DFT results

compound & space group & system & method & remark & result \\
\hline
clean amorphous Al$_{2}$O$_{3}$ surface & - & N atom (bonded to 2 C, and to Al of the surface) of intact adsorbed pyridine, 0.90 nm⁻² coverage & HSE06 ΔSCF on r²SCAN+rVV10 geometries & one small patch, and a learned potential made the glass; a bond of the surface opens; less sure, as electrons probably drifted into a level that the hole pulls down & binding energy E$_{b}$ of the nitrogen 1s level with respect to the vacuum level of the surface without adsorbates (calibrated to one measured line) 406.86 eV \\
initially adsorbate-free Al(111) slab with Br added at an areal density of 3.6 nm⁻² & - & recoil ejection of Br from the surface, outward normal impulse on an outermost bromine atom bound to 1 surface aluminum atom, 0.83 nm² simulation cell at 0 K & RPBE on r²SCAN geometries & the same calculation in r2SCAN missed its lab check on differences between elements' cohesive energies & energy to remove a neutral Br atom to infinity without relaxation 2.75 eV \\
Zr & P6$_{3}$/mmc, #194 & lithium diffusing by the vacancy mechanism, Zr-site substitutional–vacancy pair, vacancy also on the Zr site & r2SCAN meta-GGA & - & magnetic moment of Li at the transition state 0 μ_B; relaxation volume at the saddle point -13.0 Å³; shortest Li–Zr separation in the transition-state geometry 2.90 Å \\
clean Si(111)-2×2 with adatoms & - & reaction SiCl4(g) → SiCl3* + Cl* (dissociative adsorption; SiCl3 goes to the Si rest atom and Cl to the Si adatom) at an adatom and the nearest rest atom (bare Si and bare Si), 1.54 nm² cell & r²SCAN+rVV10 & - & length of the new Si-Si bond in the product 2.34 Å; final-state Cl–Si bond length (new bond) 2.07 Å \\